DFT results

DFT-PBEsol predicts that the (110) surface of YSc4 [I4/m] (15.5 Å film) has a work function Φ of 3.1 eV.
r2SCAN+rVV10 predicts that a neutral Pb-on-S antisite in Pb2MgSSe2 [P3m1] (24-atom simulation cell, with respect to the elemental phases) (remark: doubtful: it includes the strain energy of another functional's geometry) has an E_form of 3.9 eV.
rev-vdW-DF2 gives La2Ca3BaN4 [Pm] an enthalpy of formation of -1.1 eV/atom.
r2SCAN+D3(BJ) gives an ultrathin sheet of TeSe2 [C2/m] (4-layer slab) an EA of 4.2 eV.
HSEsol gives the (11-20) surface of Co4Pd [R-3m] (5.1 Å film) a work function Φ of 4.5 eV.
DFT-HSE06 gives AlMo4Nb5(110) [P4/mmm] (film 6.9 angstroms in thickness) a DOS near EF (about ±0.2 eV) of 0.762 states/eV per atom.
SevenNet-0 (machine-learned potential) gives Zr incorporated on the Bi sublattice in BiLiCs2Cl6 [Fm-3m] (sublattice concentration 1/4) a ΔE_sub of -3.7 eV.
DFT-PBEsol gives a neutral Na vacancy (site 2 of 3) in Na5NpO6 [C2/m] (36-atom cell, from the pure elements) an E_form of 3.8 eV.